First-principles data

[r²SCAN] S4SeY5 (C2/m, #12): imaginary dielectric function ε_2 (interband only) at 3 eV = 1.3, imaginary dielectric function ε_2 (interband only) at 5 eV = 3.6
[r²SCAN] B4NiSc (I4/mmm, #139): imaginary dielectric function ε_2 (interband only) at 3 eV = 12, imaginary dielectric function ε_2 (interband only) at 5 eV = 7.4